First-principles data

With r²SCAN, we obtain for a Zn atom (bonded to 4 O; 3.97 Å from the defect) at interstitial H (charge -1; as a hydroxyl; nearest metals Ga at 2.3 Å, Zn at 2.4 Å, Zn at 2.7 Å, Ga at 2.8 Å and In at 2.9 Å) in reduced-density amorphous InGaZnO$_{4}$ (ρ = 5.53 g cm⁻³) (remark: such values missed their lab check; a learned potential made the glass; metals trap two of the electrons, and in HSE06 such forms are almost never as stable as charge +1) a ⁶⁷Zn quadrupole coupling constant (C_Q) of 18.0 MHz and an electric-field-gradient (EFG) asymmetry η of 0.62.

With r²SCAN, we obtain for a Zn atom (bonded to 5 O at 1.94 to 2.22 Å) in non-crystalline In-Zn oxide of metal composition In:Zn = 1:3 (non-defective cell, melt-quench realization 2) (remark: such values missed their lab check; a learned potential made the glass) a ⁶⁷Zn quadrupole coupling constant (C_Q) of -10.6 MHz and an electric-field-gradient (EFG) asymmetry η of 0.48.